First-principles data

## isolated neutral H–O atom pair, lowest-energy electronic solution found, vs. two non-interacting atoms
scalar-relativistic CCSD(T) results
remark: not checked against measurements
two-body interaction energy at 0.25 Å separation: 147.3 eV
two-body interaction energy at 0.3 Å separation: 96.39 eV
two-body interaction energy at 0.35 Å separation: 63.47 eV
two-body interaction energy at 0.4 Å separation: 41.60 eV
two-body interaction energy at 0.45 Å separation: 26.79 eV
two-body interaction energy at 0.5 Å separation: 16.64 eV

## single Ir atom on freestanding 1H-MoS$_{2}$ monolayer with two adjacent S column vacancies (four S atoms missing)
rev-vdW-DF2 on r2SCAN+rVV10 geometries results
remark: not checked against measurements; a trap on the path costs more to leave; assumes that the spin changes freely; leaving the opening costs more
through-sheet diffusion barrier from where the atom lands: 0.49 eV

## free-standing Hf$_{0.5}$Zr$_{0.5}$O$_{2}$ slab (parent phase: polar orthorhombic Pca21, orientation: (111), cation layers: 5), polarized along c, alternating planes of hafnium and zirconium, 2 oxygen per 45 Å² of each face exchanged for 2 fluorine apiece
r2SCAN+rVV10 results
remark: not checked against measurements
mean bond length of oxygen with 4 cation neighbours on the positively polarised face: 2.21 Å
avg. Bader charge of O (CN = 4, +P surface): -1.34 e

## 4H-SiC (P63mc), B on Si's site next to interstitial C, 4H polytype, charge 0, Cs symmetry, atom: the defect's C, with 1 B and 2 C as neighbours
r²SCAN results
highest local vibrational mode (LVM) frequency with only this atom allowed to move: 1089 cm^-1
single-atom vibrational frequency along the axis of intermediate stiffness with all other atoms frozen: 817 cm^-1
ν̃_E (softest axis, all other atoms fixed): 370 cm^-1

## rutile TiO$_{2}$ supercell (8 formula units) containing 1 interstitial H plus 1 Al substituting for Ti, most stable configuration considered, (110) epilayer with 0% biaxial strain, P1 symmetry, undistorted rutile axes ordered so that a ≤ b, one domain, fixed cell, 0 K
DFT-LDA results
remark: the same calculation in r2SCAN+rVV10 missed its lab check; the cell is polar, so this may be a frozen ferroelectric's response; undoped rutile TiO2 comes out much too soft
lowest principal static k-value: 73.1
second-largest eigenvalue of the total (electronic + ionic) dielectric tensor: 122
maximum principal static relative permittivity: 160

## amorphous HfO$_{2}$ surface with an OH density of 6.7 nm⁻², bis(ethylcyclopentadienyl)ruthenium adsorbed, surface cell area 1.19 nm²
r2SCAN+rVV10 results
remark: not checked against measurements; crowded by its periodic images; one patch of a glass that a learned potential made
adsorption energy for molecular (undissociated) adsorption, negative if favourable: -1.40 eV

## gas-phase dissociative ionization e⁻ + HfF4(py) → HfF3(py) + F⁺ + 2 e⁻, py: pyridine
ωB97M-V//ωB97X-D3(BJ) results
remark: not checked against measurements
0 K thermochemical threshold energy: 24.10 eV

## intermediate in the aqueous cleavage of the Si-Si bond of Si(OH)3-SiH3 (a cluster model of silicon) by HF with acetic acid, 3 further explicit waters, etchant at 1 mol/L, its parts already together, associative path; at this point: adduct
B3LYP-D4/C-PCM results
Si–Si(leaving group) distance: 2.349 Å
internuclear separation R(Si–F) of the new bond: 1.849 Å
angle between the newly formed bond and the leaving-group bond: 84 deg

## reaction Ru(CH3C(O)CC(CH3)O)* → Ru* + CH3C(O)CC(CH3)O* on Ru/Si-terminated CsCl-type RuSi(110)
RPBE//rev-vdW-DF2 results
remark: the saddle has no imaginary mode on a rigid slab
barrier height from the adsorbed reactant to the transition state: 0.63 eV

## quartz (SiO$_{2}$) (No. 154), aluminum–vacancy complex (Al$_{\mathrm{Si}}$–Va$_{\mathrm{O}}$), charge 0, spin 1/2, about C1 symmetry, nucleus: Al with 3 O at 1.67 to 1.69 Å, part of the defect, 3.09 Å from the atom with the most spin
PBEsol on HSE06 geometries results
remark: this charge is never the stable one
²⁷Al quadrupolar coupling constant: 25.3 MHz
integrated spin magnetization in the atom's Voronoi volume: 0.158 electrons

## Cu (110) surface, no adsorbates, etch step HBr(g) → Br (on 2 Cu) + H (on 3 Cu) (HBr breaking its H-Br bond), 1.08 nm² supercell
rev-vdW-DF2//r2SCAN+rVV10 results
remark: not checked against measurements
reaction energy from the separated reactants to the product: -1.71 eV

## cuprite (Cu$_{2}$O), copper-site tantalum
r2SCAN with HSE06 band edges results
remark: spin-orbit coupling matters here, and is left out; less sure for a partly filled d or f shell
charge-state transition level (-/0) referenced to the VBM: 1.39 eV
charge-state transition level (-/0) under the CBM: 0.65 eV

## the reaction MoCl5* + B* → MoCl4* + BCl* on Mo(321)
harmonic transition-state theory on rev-vdW-DF2 results
remark: this method missed its lab check on barriers; the barrier may be far too high, as the path may not begin at the reactant's lowest pose; further bonds break past the saddle
lg(k$_{f}$/s⁻¹) at 200 °C, site-normalised, unit coverages: -0.3
lg(k$_{f}$/s⁻¹) at 300 °C, site-normalised, unit coverages: 2.0
lg(k$_{f}$/s⁻¹) at 400 °C, site-normalised, unit coverages: 3.5
lg(k$_{rev}$/s⁻¹) at 300 °C, site-normalised, unit coverages: -2.4

## melt-quenched amorphous InGaZnO$_{4}$ (quench rate 270 K/ps), Zn atom (bonded to 4 O at 1.88 to 2.47 Å), pristine, quenched model 3
r2SCAN with semicore states results
remark: such values missed their lab check; a learned potential made the glass
C_Q (e²qQ/h) of ⁶⁷Zn: 46.8 MHz

## gas-phase reaction ZrF4(NCMe) → ZrF4 + MeCN, NCMe: acetonitrile
CCSD(T)//PBE0-D3(BJ) results
remark: not checked against measurements
bond dissociation enthalpy, ΔH_298: 73.2 kJ mol⁻¹

## the gas-phase dissociation HfF4(OMe2) → HfF3(OMe2) + F
B2GP-PLYP-D3(BJ)//ωB97X-D3(BJ) results
remark: not checked against measurements
bond dissociation energy D_0: 7.03 eV

## a-InGaZnO (In:Ga:Zn = 5:1:3), O atom (bonded to 2 In and 2 Zn at 1.97 to 2.22 Å), pristine, quenched model 1
LAK on r2SCAN geometries results
remark: such values missed their lab check; a learned potential made the glass
nuclear quadrupole coupling constant C_Q of ¹⁷O: -2.26 MHz

## (Al, Gd)-codoped Pbcn HfO$_{2}$ with 3.12% Al and 3.12% Gd on the cation sublattice and 1.56% compensating vacancies on the O sublattice, zero stress, one Hf$_{30}$AlGdO$_{63}$ special quasirandom structure (SQS)
r²SCAN results
remark: not checked against measurements
smallest pseudocubic lattice constant: 4.935 Å
second-longest pseudocubic lattice parameter: 5.210 Å
largest pseudocubic lattice parameter: 5.695 Å

## diamond cubic Si (Fd-3m), interstitial Fe next to interstitial H, charge +1, spin 1, about Cs symmetry, nucleus: Si with 1 H at 1.72 Å, 1 Fe at 2.30 Å and 4 Si at 2.35 to 2.55 Å, 2.3 Å from the atom with the most spin
HSE results
remark: the isotropic part lacks core polarization
smallest-magnitude principal value of the ²⁹Si hyperfine tensor: 21.8 MHz
²⁹Si hyperfine parameter A$_{2}$ (principal values ordered by magnitude): 27.3 MHz
²⁹Si HF tensor principal value A$_{ii}$ (largest in magnitude): 32.2 MHz

## V_O in amorphous In-Ga-O (In:Ga = 1:1 at. ratio), realization no. 6 of the 180-atom cell
HSE06 (relaxed in HSE06) results
remark: a learned potential made the glass; not checked against measurements; the RPA puts such levels lower in energy
defect level +2/0 below E$_{C}$ (positive = below the CBM), with each charge state at its minimum-energy site: -0.32 eV

## monoclinic (P21/c) HfO$_{2}$ with La on 6.25% and Al on 6.25% of cation sites and compensating vacancies on 3.12% of O sites, zero stress, one Hf$_{28}$La$_{2}$Al$_{2}$O$_{62}$ special quasirandom structure (SQS)
r2SCAN+rVV10 results
CN_eff(O): 3.2
mean bond distance of O to its bonded neighbours: 2.111 Å

## antipolar orthorhombic (Pbca) HfO2 with Fe on 12.5% of the cation sites and compensating vacancies on 3.12% of the O sites, stress-free, one quasi-random Hf28Fe4O62 cell
r2SCAN+rVV10 results
remark: an electronic state is unsure
CN_eff(Fe): 5.4
mean bond distance of Fe to its bonded neighbours: 2.027 Å
CN_eff(Hf): 6.7
mean bond distance of Hf to its bonded neighbours: 2.124 Å
CN_eff(O): 3.4
mean bond distance of O to its bonded neighbours: 2.112 Å

## Ti(NH$_{3}$)Cl$_{3}$* dissociation to Ti(NH$_{3}$)Cl$_{2}$* + Cl* on the TiN(100) surface exposing both N and Ti
harmonic transition-state theory on r2SCAN+rVV10//rev-vdW-DF2 results
remark: the same calculation in rev-vdW-DF2 missed its lab check on barriers
log10 of the forward rate constant in s⁻¹ at 200 °C: 4.7
log10 of the forward rate constant in s⁻¹ at 300 °C: 6.3
log10 of the forward rate constant in s⁻¹ at 400 °C: 7.4

## gas-phase ion-pair formation e⁻ + SiMe3(O2CH) → SiMe3⁺ + O2CH⁻ + e⁻
r2SCAN-D4//ωB97X-D3(BJ) results
remark: not checked against measurements
0 K thermochemical threshold energy: 8.03 eV